Computed values

Q: What does RPBE on rescaled r²SCAN geometries give for cleavage through a sheet of Pt on Mo sites in the (100) plane of Mo in Im-3m (2.52 Pt per nm² or 1 per 4 primitive cells of the plane, neutral cell, cut between atomic planes 1.58 Å apart) (remark: not checked against measurements; may be of another magnetic state)?
A: The change in the rigid work of separation per Pt atom (from the pure crystal's) is -2.19 eV, the peak traction (in rigid separation, estimated at r2SCAN's peak opening) is 32.6 GPa and the relative change in the peak traction (from the pure crystal's, estimated at r2SCAN's peak opening) is -12.3 %.

Q: What does PBEsol on rescaled r²SCAN geometries give for brittle cleavage along a (0001) sheet of Pt solutes occupying Ru lattice sites in Ru in P63/mmc, hexagonal (Γ_Pt = 3.95 nm⁻² (1 per 4 primitive 2D cells), cell charge q = 0, cleaved between atomic planes spaced by 2.13 Å) (remark: not checked against measurements)?
A: The change in the rigid work of separation per Pt atom (from the pure crystal's) is -0.86 eV, the peak traction (in rigid separation, estimated at r2SCAN's peak opening) is 39.9 GPa and the relative change in the peak traction (from the pure crystal's, estimated at r2SCAN's peak opening) is -5.2 %.